Computed values

## FePSe in P21/c
HSE06 results
calculated band gap Eg: 0.95 eV

## PbPdSi(P2O7)2 in P21/m
HSE06 results
calculated band gap Eg: 4.05 eV

## K2CuBr3 in Pnma
HSE06 results
calculated band gap Eg: 3.73 eV

## HgI2 in I-42d
DD-RSH-CAM with spin-orbit coupling results
calculated band gap Eg: 2.72 eV
expt.: HgI2 (tetragonal (red), P42/nmc): band gap = 2.1 eV (single crystal)

## LiSrTa2O6(OH) in Ama2
HSE06 results
calculated band gap Eg: 3.87 eV

## CsNa2Bi in Pmmn
r²SCAN+rVV10 results
calculated band gap Eg: 0.42 eV

## BaPtH6 in R-3m
HSE06 results
calculated band gap Eg: 3.93 eV

## NaAgAs2S4 in C2
r2SCAN results
calculated band gap Eg: 1.12 eV